DFT results

Q: What does harmonic transition-state theory on r2SCAN+rVV10//rev-vdW-DF2 give for the reaction Mo(NH3)* → Mo* + NH3* on Mo/N-terminated β-Mo2N(001) (remark: the same calculation in rev-vdW-DF2 missed its lab check on barriers; the program warned about an electronic state)?
A: The log10 of the backward rate constant in s⁻¹ (300 °C, per site at unit coverages) is 8.1.